DFT results

Q: What does r²SCAN+rVV10 give for trivalent Si center back-bonded to two Si atoms and one O atom near the Si(001)/SiO$_2$ interface (1.2 Å into the Si from interface 1, total charge 0, reaction: Si• + H2O → Si-OH + H) (remark: one path at one site in one model; the released atom ends up bonded, not free; an end point may not be fully relaxed; more than one step, with one saddle converged; the path dips below its start; not checked against measurements)?
A: The E$_a$ (forward) is 0.55 eV.

Q: What does r2SCAN meta-GGA give for ZrO$_2$:Y (Pca2₁, 6.25% cation-site substitution, 1.56% of O sites vacant for charge balance) (stress-free, one quasi-random Zr30Y2O63 cell, single domain, axis 1 the long one and 3 along the polarization as counted from fluorite) (remark: not checked against measurements)?
A: The C44 is 80 GPa, the C55 is 72 GPa and the C66 is 106 GPa.

Q: What does r²SCAN+rVV10 give for the reaction MoCl5 → MoCl4* + Cl* at a full inhibitor layer of butanal (bound by butanal → C4H7O* + H*; 3.8 per nm²), less one molecule per cell, on bare C54-TiSi2(001) (1.57 nm² cell) (remark: an unconfirmed saddle; other bonds change too; the inhibitors move aside, over an unknown barrier; the slab has a lower form)?
A: The TS bond length of the reacting Mo–Cl pair is 3.05 Å, the TS bond length of the reacting Mo–Si pair is 2.61 Å and the TS bond length of the reacting Cl–Ti pair is 2.42 Å.

Q: What does ωB97M-V//ωB97X-D3(BJ) give for gaseous PH(OMe) (name: hydrido(methoxo)phosphorus) (remark: not checked against measurements)?
A: The vertical IP is 8.04 eV, the adiabatic ionization energy is 7.77 eV, the VEA is 0.51 eV, the adiabatic electron affinity is 0.83 eV and the vertical detachment energy of the anion is 1.08 eV.

Task: estimate the PBE0-D4//rev-vdW-DF2 result for solid Ni(S2CNEt2)2 (molecular crystal, space group P21/c, 2 formula units per primitive cell) (remark: the same calculation in rev-vdW-DF2 missed its lab check on differences between like compounds; melting and decomposition are ignored; this method overstates metal-organics' vapor pressures, on average over tenfold).
Answer: log10 of the 25 °C saturation vapor pressure in Pa -8.6, log10 of the 225 °C saturation vapor pressure in Pa 2.0, log10 of the 275 °C saturation vapor pressure in Pa 3.4, log10 of the 325 °C saturation vapor pressure in Pa 4.6 and temperature giving 1 Torr saturation vapor pressure over the solid 502 K

Q: What does r²SCAN+rVV10 give for TiO$_2$:In,Li (rutile, 2 In_Ti + 2 Li_i in 8 f.u.) (lowest arrangement found, stress-free, space group C2) (remark: not checked against measurements)?
A: The average Ti bond length is 1.936 Å, the shortest bond distance involving titanium is 1.773 Å, the ECoN(Ti) is 5.4, the maximum Ti displacement from the ideal position is 0.40 Å, the average In bond length is 2.159 Å and the shortest bond distance involving indium is 2.114 Å.

Task: estimate the RPBE result for Si-site Co at the symmetric tilt grain boundary with (112) boundary plane and [1-10] tilt axis in C11b MoSi$_2$ (one solute atom per 0.82 nm²) (remark: not checked against measurements).
Answer: Rice-Wang strengthening energy per solute atom (positive = strengthening, negative = embrittling), solute in its most stable site on either fracture surface 0.39 eV

Q: What does HSE06 on r²SCAN geometries give for a Ga atom (bonded to 4 O; 3.97 Å from the defect) at interstitial H (charge +1; as a hydroxyl; nearest metals Ga at 2.5 Å, Ga at 2.5 Å, Ga at 2.7 Å, Ga at 2.7 Å and Ga at 2.8 Å) in amorphous In-Ga-Zn oxide (In:Ga:Zn = 1:4:1) (remark: such values missed their lab check; a learned potential made the glass)?
A: The ⁷¹Ga quadrupole coupling C_Q (eQV_zz/h) is 15.1 MHz.

Q: What does PBE0-D3(BJ)//ωB97X-D3(BJ) give for gaseous Mo(MeCp)(CO)(NO) (name: carbonyl(methylcyclopentadienyl)(nitrosyl)molybdenum)?
A: The singlet-to-triplet electronic energy change is 0.22 eV.

Task: estimate the r²SCAN+rVV10//rev-vdW-DF2 result for MoCl$_4$* → MoCl$_3$* + Cl* on Mo(110) with 5.3 × 10¹⁴ Cl atoms/cm² present beforehand (1.12 nm² cell) (remark: the same calculation in rev-vdW-DF2 missed its lab check on clean surfaces' barriers; the layer rearranges into a higher form than its reference, and a lower one may exist; further bonds break past the saddle).
Answer: apparent activation energy relative to the gas-phase reactant -3.61 eV and change in transition-state energy from the clean surface, with both energies relative to the gas 2.12 eV

Q: What does r²SCAN+rVV10 give for the reaction Si-O + H2O → Si-OH + H-O of one molecule with one Si-O bond in low-density amorphous SiO$_2$ (at one 1.61 Å bond picked as typical, with the attacked Si bonded to 4 O, and the leaving O to 2 Si at an angle of 146° to the bond) (remark: this method missed its lab check on reaction energies; the glass is a bond-switching model)?
A: The reaction free energy (25 °C, 1 bar of each gas) is 0.85 eV, the reaction free energy (400 °C, 1 bar of each gas) is 1.42 eV and the reaction free energy (900 °C, 1 bar of each gas) is 2.13 eV.

Q: What does ωB97X-D3(BJ) give for the transition state of the gas-phase ligand metathesis of Pt(CH$_2$CHCH$_2$)$_2$ with Al(CH$_3$)$_3$ yielding Pt(CH$_2$CHCH$_2$)(CH$_3$) and Al(CH$_2$CHCH$_2$)(CH$_3$)$_2$ (singlet path)?
A: The interatomic distance R(Pt-C) of the cleaving bond is 2.13 Å, the Mayer bond order for the Pt-C bond being cleaved is 1.28, the interatomic distance R(Al-C) of the cleaving bond is 2.22 Å, the Mayer bond order for the Al-C bond being cleaved is 0.58, the distance between the Pt and C atoms of the bond being made is 2.25 Å and the forming-bond Pt-C Mayer BO is 0.51.

Task: estimate the r2SCAN meta-GGA result for an O atom (bonded to 2 Ga and 1 Zn; 2.72 Å from the defect) at an O vacancy (charge +2; the missing O was bonded to 1 In, 2 Ga and 1 Zn; nearest metals Ga at 2.1 Å, Ga at 2.2 Å, In at 2.5 Å, Zn at 2.8 Å and Ga at 3.7 Å) in InGaZnO$_4$ (amorphous, low density, 5.53 g/cm³) (remark: not checked against measurements; a learned potential made the glass; without the cell's charged background, about 0.2 eV higher per unit of positive charge; with the core hole its sign may differ).
Answer: O 1s binding energy shift without final-state effects, relative to the O average in the defect-free film 0.35 eV and O 1s BE shift (initial state only, same atom, defective minus pristine) 0.16 eV

Task: estimate the r²SCAN+rVV10 result for dimethylamine (DMA) on clean Ni(111) (coverage 1.20 per nm², intact) (remark: this method missed its lab check).
Answer: E$_{ads}$ (negative for stable adsorption) -1.33 eV

Task: estimate the r2SCAN meta-GGA result for an O atom (bonded to 3 In and 1 Zn at 1.96 to 2.19 Å) in amorphous 2:1:2 indium-gallium-zinc oxide (defect-free, quenched sample 2) (remark: such values missed their lab check; a learned potential made the glass).
Answer: NQCC C_Q for ¹⁷O 2.59 MHz and quadrupole asymmetry parameter η 0.34

Q: What does r2SCAN meta-GGA give for S diffusion along the Σ11 (113)[1-10] symmetric tilt grain boundary in fcc Cu (remark: this method missed its lab check)?
A: The ΔE for moving the solute from its most stable bulk Cu site to the segregation site (negative = downhill) is -0.37 eV.